First-principles data

r2SCAN molecular dynamics gives a recoiling Al atom in AlAs (F-43m) (bonded to 4 As, 144-atom cell at 0 K, kicked along [-1 0.15 0.55], 46° from pointing at a bonded neighbour, on a line that passes 1.1 Å from the As atom 4.6 Å ahead) (remark: not checked against measurements; from the kinematics of one head-on collision with a free atom) an E_min of Xe ions to transfer Ed (any surviving defect) of 50.2 eV and an electron beam energy threshold for any lasting displacement damage of 275 keV.